Computed values

Formula	Symmetry	Functional	Excess of the smallest direct bandgap over the fundamental bandgap at the DD-r2SCANH level [eV]
MgB4O7	Pmn21	DD-r2SCANH	0.48